Calculated properties

## Sn2PN3 in No. 4
HSE06 results
calculated band gap: 0.49 eV

## Ba2CaPd3O6 in No. 69, Ga dopant on a Pd site (site 2 of 2), 1 out of 6
WC results
net spin moment of the cell: 1 μB
largest spin moment on one atom: 0.566 μB

## BaAu2Sn in P63/mmc, Cu substituting for Au, 6.25% Cu
HISS results
density of states within about 0.4 eV of the Fermi level: 0.337 states/eV per atom

## Fe3Co2Pt3Ni4 in No. 6, Pd dopant on a Ni site (next to 4 Fe, 5 Ni and 3 Pt), 1 out of 8
HSE06 results
remark: doubtful: it includes the strain energy of another functional's geometry
substitution energy: -0.09 eV

## Nb14PtSn in No. 65
HSE06 results
formation energy: -0.16 eV per atom

## LaInPo2 in No. 38, neutral Cu interstitial, 24-site supercell
HSE06 results
calculated widest gap near the Fermi level: 0.430 eV
calculated gap between filled and empty levels: 0.000 eV

## Cu2Sb2Se5, neutral Se antisite on the Cu site in a sheet, 36-site supercell
r²SCAN+SOC results
density of states within about 0.4 eV of the Fermi level: 0.487 states/eV per atom

## LaFe2Si, (11-20) film, about 8 Å thick (on the ordered crystal's own axes)
r²SCAN results
remark: doubtful
work function: 3.50 eV

## TaNb2Mo3(110) surface in No. 38, thickness t = 7.8 Å
r²SCAN results
density of states within about 0.2 eV of the Fermi level: 0.835 states/eV per atom

## ilmenite-type calcium stannate, Re dopant on a Sn site, 1 out of 8
r²SCAN results
lattice constant a: 5.499 Å
lattice constant c: 15.26 Å
mean distance from the doped site to its 6 nearest neighbours: 2.046 Å
change in volume per atom: -0.398 %

## CrIr5, (10-10)-oriented slab, approximately 12 Å in thickness, {11-20}-oriented in the parent hexagonal frame, rhodium in place of the outermost iridium
HSE12s results
density of states within about 0.2 eV of the Fermi level: 0.596 states/eV per atom

## hexagonal GaTe in P63/mmc, Mn substituting for Te, 1 in 16
rVV10 results
density of states within about 0.4 eV of the Fermi level: 0.138 states/eV per atom
spin polarisation near the Fermi level: -5.63 %
net spin moment of the cell: 3.062 μB
largest spin moment on one atom: 3.661 μB

## ZnMnAsO in No. 99
r²SCAN+rVV10 results
remark: doubtful
density of states within about 0.4 eV of the Fermi level: 0.326 states/eV per atom

## Pd3Te4 in No. 12
r²SCAN results
mean distance from Te to its 4 nearest neighbours: 2.766 Å

## Y2TeSe in No. 99, I dopant on a Te site, 1 out of 8
HISS results
density of states within about 0.4 eV of the Fermi level: 0.388 states/eV per atom

## BaIrIn2 in No. 160
LDA results
remark: doubtful: it includes the strain energy of another functional's geometry
formation energy: -0.26 eV per atom

## MgCdSn4O6 in No. 8, neutral Sn-site vacancy (site 4 of 4), 36-site supercell, all Δμ = 0 relative to the elemental phases
HSE06+D3(BJ) results
remark: doubtful: it includes the strain energy of another functional's geometry
formation energy: 2.34 eV

## LaVNiP2 in I-4m2, (100) surface, 7.6 Å film
HSE06 results
electron affinity: 3.66 eV

## In3PAsSb in No. 115, neutral P-site vacancy (site 1 of 2), 24-site supercell, all Δμ = 0 relative to the elemental phases
PBEsol results
formation energy: 1.68 eV

## Sr2IrAuC in No. 123, B dopant on a C site, 1 out of 6
r²SCAN results
lattice constant a: 5.494 Å
lattice constant c: 3.866 Å
mean distance from the doped site to its 2 nearest neighbours: 2.003 Å
change in volume per atom: 1.019 %

## Pd2In(100) surface in No. 62, thickness t = 8.4 Å
r²SCAN results
density of states within about 0.2 eV of the Fermi level: 0.417 states/eV per atom

## AuAsTe, (010)-oriented slab, with a thickness of about 8 Å, orientation given in the ordered crystal's own axes
PBEsol results
work function: 4.57 eV

## Mg4Pd5Bi in No. 123
MACE-MPA-0 (machine-learned potential) results
remark: without LO-TO splitting
highest zone-center phonon: 283 cm⁻¹

## Al3GaPAs2Sb in P1
optB88-vdW results
electron effective mass: 0.12 electron masses